Calculated properties

crystal	space group	functional	result
Sc8RhGa2	C2/m, #12	r²SCAN	ω_p 1.32 eV; RMS Fermi velocity 1.71 ×10⁵ m/s; ρλ 52.6 ×10⁻¹⁶ Ω m²; minimum plasma frequency 0.89 eV; maximum Drude plasma frequency 1.54 eV; ρλ along the most favorable axis 39.0 ×10⁻¹⁶ Ω m²
Mg3FeO6	R-3	r²SCAN+U	ω_p 0.95 eV; RMS Fermi velocity 0.79 ×10⁵ m/s; ρλ 46.4 ×10⁻¹⁶ Ω m²; minimum plasma frequency 0.95 eV; maximum Drude plasma frequency 0.96 eV; ρλ along the most favorable axis 43.9 ×10⁻¹⁶ Ω m²
Ni13Rh2	P-1	r²SCAN	ω_p 5.42 eV; RMS Fermi velocity 3.57 ×10⁵ m/s; ρλ 7.73 ×10⁻¹⁶ Ω m²; minimum plasma frequency 5.25 eV; maximum Drude plasma frequency 5.63 eV; ρλ along the most favorable axis 6.90 ×10⁻¹⁶ Ω m²
NbW	P4/nmm, #129	r²SCAN	ω_p 7.58 eV; RMS Fermi velocity 8.14 ×10⁵ m/s; ρλ 7.30 ×10⁻¹⁶ Ω m²; minimum plasma frequency 7.42 eV; maximum Drude plasma frequency 7.67 eV; ρλ along the most favorable axis 7.06 ×10⁻¹⁶ Ω m²
Pd5Au2Ga	I4/mmm, #139	r²SCAN	ω_p 3.98 eV; RMS Fermi velocity 3.55 ×10⁵ m/s; ρλ 16.1 ×10⁻¹⁶ Ω m²; minimum plasma frequency 3.48 eV; maximum Drude plasma frequency 4.21 eV; ρλ along the most favorable axis 13.9 ×10⁻¹⁶ Ω m²
TaNbWRu	F-43m, #216	r²SCAN	ω_p 3.97 eV; RMS Fermi velocity 6.12 ×10⁵ m/s; ρλ 20.3 ×10⁻¹⁶ Ω m²
Ba2Ir2GaSn3	Cm, #8	r²SCAN	ω_p 3.31 eV; RMS Fermi velocity 4.38 ×10⁵ m/s; ρλ 21.3 ×10⁻¹⁶ Ω m²; minimum plasma frequency 2.22 eV; maximum Drude plasma frequency 4.30 eV; ρλ along the most favorable axis 13.1 ×10⁻¹⁶ Ω m²
La7Bi2SbN2	I4/mmm, #139	r²SCAN+rVV10	ω_p 3.20 eV; RMS Fermi velocity 3.60 ×10⁵ m/s; ρλ 19.5 ×10⁻¹⁶ Ω m²; minimum plasma frequency 1.34 eV; maximum Drude plasma frequency 3.80 eV; ρλ along the most favorable axis 13.9 ×10⁻¹⁶ Ω m²